{"compound": "ordered NbS₁.₅Te₀.₅", "system": "2D sheet", "method": "DFT-HSE06", "electronic density of states near the Fermi level (within about 0.2 eV) [states/eV per atom]": 0.399}
{"compound": "AgCO₃", "space_group": "R-3c, rhombohedral", "method": "DFT-r2SCAN", "electronic density of states near the Fermi level (within about 0.2 eV) [states/eV per atom]": 0.499}
{"compound": "Sn5Pb3Si2", "space_group": "Imm2", "method": "MVS", "electronic density of states near the Fermi level (within about 0.2 eV) [states/eV per atom]": 0.031}
{"compound": "AgY₂", "space_group": "P-62m, hexagonal", "method": "DFT-r2SCAN", "electronic density of states near the Fermi level (within about 0.2 eV) [states/eV per atom]": 0.663}
{"compound": "TaMoSSe3", "space_group": "P3m1", "method": "DFT (LDA)", "electronic density of states near the Fermi level (within about 0.2 eV) [states/eV per atom]": 0.485}
{"compound": "Mn₂NSb", "space_group": "P-6m2, hexagonal", "method": "DFT-r2SCAN", "remark": "not the ground state", "electronic density of states near the Fermi level (within about 0.2 eV) [states/eV per atom]": 0.692, "⟨vF⟩ [10⁵ m/s]": 3.513, "spin polarization P close to the Fermi level [%]": 0.32, "highest spin moment of any atom [μ_B]": 3.719}
{"compound": "RhPt2Cu4Ni", "space_group": "I4/mmm", "system": "-1% biaxial strain in the (001) plane", "method": "MN15-L", "electronic density of states near the Fermi level (within about 0.2 eV) [states/eV per atom]": 1.161}
{"compound": "Cu₃Nb₅", "space_group": "P4/mmm, tetragonal", "method": "BEEF-vdW", "electronic density of states near the Fermi level (within about 0.2 eV) [states/eV per atom]": 0.894}
{"compound": "GaTiZnZr", "space_group": "I-4m2, tetragonal", "system": "(001) plane strained biaxially by -2.4%", "method": "DFT (LDA)", "electronic density of states near the Fermi level (within about 0.2 eV) [states/eV per atom]": 0.726, "⟨vF⟩ [10⁵ m/s]": 3.881, "strain energy Es [meV atom⁻¹]": 8.443, "mean biaxial stress (tension positive) [GPa]": -3.835}
{"compound": "Mo₂PtSe₄Te₂", "space_group": "P3m1, trigonal", "method": "DFT-HSE06", "electronic density of states near the Fermi level (within about 0.2 eV) [states/eV per atom]": 0.223}
{"compound": "In2GaTe2S", "space_group": "P4mm", "method": "vdW-DF-C09", "electronic density of states near the Fermi level (within about 0.2 eV) [states/eV per atom]": 0.397}
{"compound": "AuIn₂Ni₅", "space_group": "I4/mmm, tetragonal", "method": "AM05", "electronic density of states near the Fermi level (within about 0.2 eV) [states/eV per atom]": 0.951, "highest spin moment of any atom [μ_B]": 0.115}
{"compound": "Ni3HgAl2", "space_group": "P4/mmm", "method": "SG4", "electronic density of states near the Fermi level (within about 0.2 eV) [states/eV per atom]": 0.470}
{"compound": "AgAl₅In", "space_group": "P4/mmm, tetragonal", "system": "same cell size and shape as AgInGa₅", "method": "DFT (LDA)", "electronic density of states near the Fermi level (within about 0.2 eV) [states/eV per atom]": 0.377}
{"compound": "Hf₂InMo", "space_group": "P4/mmm, tetragonal", "method": "OFR2", "electronic density of states near the Fermi level (within about 0.2 eV) [states/eV per atom]": 0.535, "⟨vF⟩ [10⁵ m/s]": 4.309}
{"compound": "Cu2HgPbS2Se2", "space_group": "Fmm2", "method": "PBEsol+D3(BJ)", "electronic density of states near the Fermi level (within about 0.2 eV) [states/eV per atom]": 0.278}
{"compound": "Hf₄TiW", "space_group": "Amm2, orthorhombic", "method": "DFT-HSE06", "electronic density of states near the Fermi level (within about 0.2 eV) [states/eV per atom]": 0.780}
{"compound": "HfVIr6", "space_group": "Fm-3m", "method": "DFT-r2SCAN", "electronic density of states near the Fermi level (within about 0.2 eV) [states/eV per atom]": 0.496}
{"compound": "AuPd₄", "space_group": "R-3m, rhombohedral", "method": "DFT-HSE06", "electronic density of states near the Fermi level (within about 0.2 eV) [states/eV per atom]": 1.083, "E − E(I4/mmm) [meV atom⁻¹]": 11.45}
{"compound": "SnPt2SSe5", "space_group": "P3m1", "system": "+2% biaxial strain in the (0001) plane", "method": "rev-vdW-DF2", "electronic density of states near the Fermi level (within about 0.2 eV) [states/eV per atom]": 0.193, "strain energy Es [meV atom⁻¹]": 7.506, "mean biaxial stress (tension positive) [GPa]": 2.716}
{"compound": "IrPtNi2Al4", "space_group": "I4mm", "system": "-1.5% uniaxial strain along [110]", "method": "DFT-PBEsol", "electronic density of states near the Fermi level (within about 0.2 eV) [states/eV per atom]": 0.437, "strain energy Es [meV atom⁻¹]": 0.674, "σ (uniaxial, tension positive) [GPa]": -1.393}
{"compound": "TiAl2", "space_group": "Pmmn", "system": "+1.5% biaxial strain in the (001) plane", "method": "DFT (LDA)", "electronic density of states near the Fermi level (within about 0.2 eV) [states/eV per atom]": 0.724}
{"compound": "SnTe₃", "space_group": "Pmmn, orthorhombic", "method": "rev-vdW-DF2", "electronic density of states near the Fermi level (within about 0.2 eV) [states/eV per atom]": 0.601}
{"compound": "AlMoNiTa", "space_group": "F-43m, cubic", "method": "DFT-HSE06", "electronic density of states near the Fermi level (within about 0.2 eV) [states/eV per atom]": 0.052}
{"compound": "α-Sn", "space_group": "Fd-3m", "method": "OFR2", "electronic density of states near the Fermi level (within about 0.2 eV) [states/eV per atom]": 0.035}
{"compound": "Ir₇Sn", "space_group": "Fm-3m, cubic", "method": "vdW-DF3-opt2", "remark": "doubtful: the average over energy may be far from the value at the Fermi level itself, and can even change the other way", "electronic density of states near the Fermi level (within about 0.2 eV) [states/eV per atom]": 0.836}
{"compound": "Fe₂NbZr₃", "space_group": "P4/mmm, tetragonal", "method": "DFT (LDA)", "electronic density of states near the Fermi level (within about 0.2 eV) [states/eV per atom]": 0.802}
{"compound": "Fe₅Mn₃", "space_group": "I4/mmm, tetragonal", "method": "DFT-PBEsol", "electronic density of states near the Fermi level (within about 0.2 eV) [states/eV per atom]": 1.170, "spin polarization P close to the Fermi level [%]": 52.66, "modulus of rigidity (Hill average) [GPa]": 105.5, "Hill Young's modulus EH [GPa]": 277.4, "C11 [GPa]": 434.8, "C12 [GPa]": 93.54}
{"compound": "RuPt2NiAl4", "space_group": "Cmmm", "system": "-1% biaxial strain in the (010) plane", "method": "DFT-r2SCAN", "electronic density of states near the Fermi level (within about 0.2 eV) [states/eV per atom]": 0.279, "strain energy Es [meV atom⁻¹]": 1.604, "mean biaxial stress (tension positive) [GPa]": -2.231}
{"compound": "AgFe₂Mg₃", "space_group": "P4/mmm, tetragonal", "method": "DFT-HSE06", "electronic density of states near the Fermi level (within about 0.2 eV) [states/eV per atom]": 0.356, "spin polarization P close to the Fermi level [%]": -30.30, "highest spin moment of any atom [μ_B]": 3.287}
{"compound": "NiPt₅Zn₄", "space_group": "P4/mmm, tetragonal", "method": "vdW-DF-cx", "electronic density of states near the Fermi level (within about 0.2 eV) [states/eV per atom]": 0.544, "spin polarization P close to the Fermi level [%]": -37.99, "highest spin moment of any atom [μ_B]": 0.608}
{"compound": "Al₃Co₂W₃", "space_group": "P-62m, hexagonal", "system": "same cell size and shape as Ti₃Co₂Al₃", "method": "DFT (LDA)", "electronic density of states near the Fermi level (within about 0.2 eV) [states/eV per atom]": 0.815}